First-principles data

Compound & Space group & Theory & Remark & E$_f$ [eV atom⁻¹] \\
\hline
RbTe3 & C2/m & HSE & doubtful: it includes the strain energy of another functional's geometry & -0.46 \\
ZnCaOTe & P6$_3$mc & MACE-MPA-0 (machine-learned potential) & - & -1.69 \\
cadmium tin nitride CdSnN$_2$ & I$\bar{4}$2d & RPA@r2SCAN & - & 0.15 \\
AuSbSe & C2/m & HSE & doubtful: it includes the strain energy of another functional's geometry & -0.10 \\
intermetallic Fe$_{12}$NiPd$_3$ & Pm$\bar{3}$m & HSE & doubtful: it includes the strain energy of another functional's geometry & -0.11 \\
Fe$_3$As$_2$O$_8$ & P$\bar{1}$ & r2SCAN+rVV10 & doubtful: it includes the strain energy of another functional's geometry & -1.38 \\
GeSbTe$_3$ & R$\bar{3}$ & r2SCAN+D3(BJ) & - & -0.11 \\
Mo$_3$Zr$_3$Ge$_2$Si & P$\bar{6}$2m & MACE-MPA-0 (machine-learned potential) & - & -0.68 \\